[LDA] NiTi in Pnma: N(E) within ~0.2 eV of EF = 1.025 states/eV per atom
[PBEsol] Mn5Fe2 in C2/c: volume per atom = 10.2 Å³ per atom
[HSE06] Hf4ZrCN4 in I4mm, O(N) defect (site 1 of 4), site fraction 1/20 (remark: doubtful: it includes the strain energy of another functional's geometry): energy of substitution = -1.13 eV
[optPBE-vdW] Sn2Sb2STe4 in P-3m1, Br(Te) defect (6-fold site), site fraction 1/16: energy of substitution = -0.47 eV
[HSE06] ZrAg5 in C2/m, Li substituting for Ag (next to 12 Ag), 1 in 30: N(E) within ~0.4 eV of EF = 0.383 states/eV per atom
[PBEsol] ordered In0.6Al0.4P in C2: polycrystalline P-wave velocity = 5.624 km s⁻¹, shear sound speed (polycrystalline) = 3.075 km s⁻¹, θD from elastic constants = 358.0 K
[LDA] MgYAu2 in P63/mmc, (10-10) surface, 12.0 Å film (remark: doubtful): N(E) within ~0.2 eV of EF = 0.569 states/eV per atom
[r²SCAN+SOC] SrMg2Ag4 (100) in I4/mmm, 3.6-Å-thick slab (remark: doubtful): N(E) within ~0.2 eV of EF = 0.507 states/eV per atom
[HISS] VPd3Te8 in C2/m, Br(Te) defect (site 1 of 3), site fraction 1/24 (remark: not the ground state): cell spin magnetic moment = 7.951 μ_B, maximum atom-resolved spin moment = 2.566 μ_B
[HSE06] monoclinic WO3 in P21/c, Sr(W) defect (site 2 of 2), site fraction 1/8: computed widest gap in the density of states around EF = 2.066 eV, computed E_LUMO − E_HOMO = 2.066 eV, cell spin magnetic moment = 4 μ_B, maximum atom-resolved spin moment = 1.010 μ_B [experimental value: undoped WO3 (P21/c): band gap 2.7 eV (indirect)]
[N12] CdAlSbS (11-20) in R3m, 8.5-Å-thick slab (remark: doubtful: it includes the strain energy of another functional's geometry): γ_surf = 0.36 J m⁻²
[r2SCAN] Zr2TiO4 in Fmmm: volume per atom = 11.7 Å³ per atom
[PBEsol] HfW3C4 in C2/m: lowest optical-branch frequency at the BZ center (negative for an imaginary mode) = 14.18 1/cm
[PBEsol] Mg4Rh2AuCu in R-3m, Sn(Mg) defect (14-fold site), site fraction 1/16 (remark: doubtful): energy of substitution = -0.33 eV
[BLYP] V5S4 in I4/m, Sn substituting for V (7-fold site), 1 in 15 (remark: doubtful: it includes the strain energy of another functional's geometry): energy of substitution = 4.88 eV
[r2SCAN] MgTaRuIr in F-43m, neutral Ta(Ru) defect, supercell of 32 atoms: average outward displacement of the defect's nearest neighbors = 0.054 Å, largest displacement of a host atom = 0.063 Å
[PBEsol] Ge5S2Se2Te in Cm: minimum atomic pair distance r_min = 2.510 Å
[HSE06] ThPtAl (10-10) in P-62m, 18.7-Å-thick slab (remark: doubtful: it includes the strain energy of another functional's geometry): γ_surf = 1.62 J m⁻²
[MGGAC] Au5Ag2Al in Pbam, (100) surface, 5.6 Å film: WF = 4.46 eV
[r2SCAN] CoPd6Zn in P4/mmm: N(E) within ~0.4 eV of EF = 0.865 states/eV per atom, spin polarization near the Fermi level = -23.34 %, maximum atom-resolved spin moment = 2.296 μ_B
[MS-PBEl] SrMgCu10 in Pmmm, neutral V(Cu) defect (site 3 of 5), supercell of 24 atoms: N(E) within ~0.4 eV of EF = 0.333 states/eV per atom
[vdW-DF3-opt2] CaLa2Zn in P4/mmm, neutral La(i) defect, 32-atom supercell, referenced to the pure elements (remark: doubtful: it includes the strain energy of another functional's geometry): formation energy E_f = 1.25 eV
[LDA] Co2AlGe2 in P-3m1, (0001) surface, 4.7 Å film: WF = 5.12 eV
[r2SCAN] Zr2NbPt9 in P4/mmm, neutral C(i) defect, supercell of 24 atoms (remark: doubtful: the average over energy may be far from the value at the Fermi level itself, and can even change the other way): N(E) within ~0.4 eV of EF = 0.417 states/eV per atom
[r2SCAN] WAl5 in P6322, Bi substituting for Al (site 3 of 3), 1 in 30: energy of substitution = 3.21 eV
[HISS] VSn in P6/mmm, (10-10) surface, 12.5 Å film: computed VBM–CBM gap = 0.00 eV
[BEEF-vdW] Ru2Pt2CuAgAl12 in I4mm (remark: doubtful: it includes the strain energy of another functional's geometry): enthalpy of formation = -0.29 eV atom⁻¹
[HSE06] monazite-type CaSeO4, N(O) defect (site 4 of 4), site fraction 1/16: a-axis lattice constant = 6.785 Å, unit cell dimension b = 7.166 Å, c-axis lattice parameter = 8.368 Å, average distance from the impurity site to its closest neighbour = 1.740 Å, change in cell volume per atom = 1.076 %
[r2SCAN] La3Pt3Ge in P-1, neutral La vacancy (15-fold site), 28-atom cell: N(E) within ~0.4 eV of EF = 0.708 states/eV per atom
[HISS] PtNi2Cu5 in I4/mmm, (100) surface, 7.2 Å film (remark: doubtful: it includes the strain energy of another functional's geometry): γ_surf = 1.70 J m⁻²
[r2SCAN] VMoPt4Si6 in Pm, neutral N(i) defect, supercell of 24 atoms: largest displacement of a host atom = 0.301 Å
[r²SCAN+SOC] SrRhAl4Si2 in P4/mmm: N(E) within ~0.4 eV of EF = 0.221 states/eV per atom